Computed values

Task: estimate the DFT (LDA) result for Ba2 Co1 Mo1 O6 (Fm-3m, #225).
Answer: net moment 0.30 μB/atom

Task: estimate the DFT-PBE result for Ni3Cu (R-3m).
Answer: net moment 0.41 μB/atom